{"compound": "Tl3GaAl4", "space_group": "R-3m", "method": "DFT (PBEsol)", "remark": "doubtful: the cell and its end members may not have kept one structure", "ΔH_mix relative to GaAl (R-3m) and TlAl (R-3m) [meV atom⁻¹]": 45.53}